DFT results

When Sc2Y2C2N (C2/m) is calculated with DFT (r2SCAN), the resistivity × MFP, worst axis is 170 ×10⁻¹⁶ Ω m² and the spin polarization of the current is 56 %. We ran DFT (r2SCAN) on ZnIr3La2P4 (P-4m2) and found that its resistivity × MFP, worst axis is 34.9 ×10⁻¹⁶ Ω m². We ran DFT (r2SCAN) on Ba3CaSn3 (Cmcm) and found that its resistivity × MFP, worst axis is 458 ×10⁻¹⁶ Ω m². We ran DFT (r2SCAN) on Cu5Mg (P-62m) and found that its resistivity × MFP, worst axis is 8.97 ×10⁻¹⁶ Ω m². We ran DFT (r2SCAN) on Ga3Pd4NiLa2 (P-4m2) and found that its resistivity × MFP, worst axis is 27.2 ×10⁻¹⁶ Ω m². When ZnTiZr2C (P4/mmm) is calculated with DFT (r2SCAN), the resistivity × MFP, worst axis is 60.3 ×10⁻¹⁶ Ω m². We ran DFT (r2SCAN) on Al5NiY3 (P-62m) and found that its resistivity × MFP, worst axis is 29.6 ×10⁻¹⁶ Ω m². We ran DFT (r2SCAN) on IrRuMg4La2 (Amm2) and found that its resistivity × MFP, worst axis is 32.1 ×10⁻¹⁶ Ω m².